Simulation summary

When Hf0.75Zr0.25O2:Y (Pca2₁, 12.5% cation-site substitution, 3.12% of O sites vacant for charge balance) (zero stress, single Hf21Zr7Y4O62 SQS, single domain, axis 1 ∥ long axis, axis 3 ∥ P (fluorite reference)) is calculated with hybrid DFT (HSE06) (remark: not checked against measurements), the piezoelectric constant e33 is -0.53 C/m2, the piezoelectric constant e31 is -0.36 C/m2, the piezoelectric constant e32 is -0.96 C/m2, the piezoelectric constant e15 is 0.12 C/m2 and the piezoelectric constant e24 is 0.61 C/m2.
When polar o-Hf0.5Zr0.5O2 co-doped with cation-site La (6.25%) and anion-site Cl (3.12%) (zero stress, single Hf15Zr15La2O62Cl2 SQS, single domain, axis 1 ∥ long axis, axis 3 ∥ P (fluorite reference)) is calculated with r²SCAN+rVV10 (remark: not checked against measurements), the piezoelectric constant e33 is -1.51 C/m2, the piezoelectric constant e31 is -1.59 C/m2, the piezoelectric constant e32 is -1.77 C/m2, the piezoelectric constant e15 is -0.22 C/m2 and the piezoelectric constant e24 is 0.62 C/m2.
We ran DFT (r2SCAN) on polar orthorhombic (Pca21) HfO2 with Al on 6.25% of the cation sites and W on 3.12% of the cation sites (zero stress, single Hf29Al2WO64 SQS, single domain, axis 1 ∥ long axis, axis 3 ∥ P (fluorite reference)) (remark: not checked against measurements) and found that its piezoelectric constant e33 is -2.15 C/m2, its piezoelectric constant e31 is -3.82 C/m2, its piezoelectric constant e32 is -2.25 C/m2, its piezoelectric constant e15 is -0.68 C/m2 and its piezoelectric constant e24 is 0.59 C/m2.
We ran DFT-LDA on polar orthorhombic (Pca21) ZrO2 with Y on 6.25% of the cation sites and Mo on 3.12% of the cation sites (stress-free, one quasi-random Zr29Y2MoO64 cell, single domain, axis 1 the long one and 3 along the polarization as counted from fluorite) (remark: not checked against measurements) and found that its piezoelectric constant e33 is -1.87 C/m2, its piezoelectric constant e31 is -1.43 C/m2, its piezoelectric constant e32 is -1.79 C/m2, its piezoelectric constant e15 is -0.18 C/m2 and its piezoelectric constant e24 is 0.82 C/m2.
We ran DFT (PBEsol) on polar orthorhombic (Pca21) HfO2 with Ba on 6.25% of the cation sites and W on 6.25% of the cation sites (zero stress, single Hf28Ba2W2O64 SQS, single domain, axis 1 ∥ long axis, axis 3 ∥ P (fluorite reference)) (remark: not checked against measurements) and found that its piezoelectric constant e33 is -1.72 C/m2, its piezoelectric constant e31 is -2.50 C/m2, its piezoelectric constant e32 is -1.49 C/m2, its piezoelectric constant e15 is -0.28 C/m2 and its piezoelectric constant e24 is 0.65 C/m2.
When polar orthorhombic (Pca21) Hf0.5Zr0.5O2 with Sr on 3.12% of the cation sites and W on 3.12% of the cation sites (zero stress, single Hf15Zr15SrWO64 SQS, single domain, axis 1 ∥ long axis, axis 3 ∥ P (fluorite reference)) is calculated with DFT-LDA (remark: not checked against measurements), the piezoelectric constant e33 is -1.71 C/m2, the piezoelectric constant e31 is -1.56 C/m2, the piezoelectric constant e32 is -1.55 C/m2, the piezoelectric constant e15 is -0.19 C/m2 and the piezoelectric constant e24 is 0.76 C/m2.
When polar orthorhombic (Pca21) HfO2 with Ca on 6.25% of the cation sites and W on 6.25% of the cation sites (zero stress, single Hf28Ca2W2O64 SQS, single domain, axis 1 ∥ long axis, axis 3 ∥ P (fluorite reference)) is calculated with DFT-LDA (remark: not checked against measurements), the piezoelectric constant e33 is -1.48 C/m2, the piezoelectric constant e31 is -1.44 C/m2, the piezoelectric constant e32 is -1.34 C/m2, the piezoelectric constant e15 is -0.15 C/m2 and the piezoelectric constant e24 is 0.72 C/m2.
We ran DFT-LDA on polar orthorhombic (Pca21) ZrO2 with Y on 12.5% of the cation sites and compensating vacancies on 3.12% of the O sites ((001) film at 0% biaxial strain, one quasi-random Zr28Y4O62 cell, single domain, axis 1 the long one and 3 along the polarization as counted from fluorite) (remark: not checked against measurements; a more distorted form of the stress-free polar phase is lower) and found that its piezoelectric constant e33 is -0.95 C/m2, its piezoelectric constant e31 is 1.47 C/m2, its piezoelectric constant e32 is -1.09 C/m2, its piezoelectric constant e15 is 0.17 C/m2 and its piezoelectric constant e24 is 0.93 C/m2.
We ran DFT (PBEsol) on the polar orthorhombic Pca21 phase of HfO2 codoped with nitrogen on 1.56% and hydrogen on 1.56% of the anion sites (cell and ions relaxed to zero stress, Hf32O62NH cell, single-domain state, 1 along the long axis, 3 along P measured from the fluorite phase) (remark: not checked against measurements) and found that its piezoelectric constant e33 is -1.16 C/m2, its piezoelectric constant e31 is -1.45 C/m2, its piezoelectric constant e32 is -1.36 C/m2, its piezoelectric constant e15 is -0.22 C/m2 and its piezoelectric constant e24 is 0.64 C/m2.
We ran DFT-LDA on polar orthorhombic (Pca21) HfO2 with Sr on 6.25% of the cation sites and W on 6.25% of the cation sites (zero stress, single Hf28Sr2W2O64 SQS, single domain, axis 1 ∥ long axis, axis 3 ∥ P (fluorite reference)) (remark: not checked against measurements) and found that its piezoelectric constant e33 is -1.59 C/m2, its piezoelectric constant e31 is -1.55 C/m2, its piezoelectric constant e32 is -1.35 C/m2, its piezoelectric constant e15 is -0.15 C/m2 and its piezoelectric constant e24 is 0.74 C/m2.